| Formula | Symmetry | System | Functional | Remark | Result |
|---|---|---|---|---|---|
| Ca₂CdO₃ | P3̄m1, No. 164 | (101̄0)-oriented surface, 11.7 Å thin film | r2SCAN meta-GGA | - | surface energy 1.98 J/m2 |
| orthorhombic La₂CuO₄ | - | - | r2SCAN meta-GGA | - | formation energy -2.90 eV/atom |
| CaGe₂O₅ | P1̄, No. 2 | substitutional carbon impurity at the oxygen site (site 4 of 5), 5% C substitution | DFT (PBEsol) | - | net spin moment of the cell 2 μB |
| Mn3P | - | (001) film, about 9 Å thick, with Fe for the outermost Mn | DFT (PBEsol) | doubtful | work function 4.65 eV |
| Ni₃Fe₃Cu₂ | Cmmm, No. 65 | - | PET-OMat-S (machine-learned potential) | - | shear modulus (Hill average) 72.15 GPa; Young's modulus (Hill average) 188.4 GPa; highest zone-centre vibration of the computed cell 279.1 cm⁻¹; Poisson's ratio (Hill average) 0.305; longitudinal speed of sound in a polycrystal 5.483 km/s; transverse speed of sound in a polycrystal 2.901 km/s |
| Ti₂VO₆ | Pnnm, No. 58 | (100)-oriented surface, 7.0 Å thin film | HSE06 hybrid DFT | - | mean distance to the nearest neighbour 1.832 Å; distance between the film's outermost nuclei 6.684 Å; shortest distance between two atoms 1.802 Å |
| In₂TeSe | P3̄m1, No. 164 | - | GW (G0W0 from HSE06) | - | computed smallest direct gap 1.199 eV |
| Ir2MnTe6 | - | (010) film, about 8 Å thick (on the ordered crystal's own axes), with Ru for the outermost Ir | HSE06 hybrid DFT | - | density of states within about 0.2 eV of the Fermi level 0.389 states/eV per atom; spin polarisation near the Fermi level 17.19 %; largest spin moment on one atom 4.023 μB |